First-principles data

At the r2SCAN+rVV10 level, an unsupported 6-cation-layer HfO2 (-111) slab cleaved from the monoclinic P21/c phase (with 2 H2O taken up on each face, doped with 1 La for Hf and 1 interstitial H per 44 Å² cell, dopants in the outermost cation layer) (remark: not checked against measurements) shows a dopant formation energy with H2O and hexagonal La2O3 as sources and monoclinic HfO2 as sink of -0.718 eV per La.

At the r2SCAN on r2SCAN+rVV10 geometries level, a free-standing (001) film of 6 cation layers cut from polar orthorhombic (Pca21) ZrO2 (polar axis c, 1×2 cell, with 2 × (OH⁻ added on the positive face and H⁺ added on the negative face), doped with 1 La for Zr and 1 F for O per 53 Å² cell, dopants in the outermost cation layer at the polarization's negative face) (remark: not checked against measurements) shows a La solution energy with hexagonal La2O3 and HF as sources and monoclinic ZrO2 and H2O as sinks of -2.593 eV per La.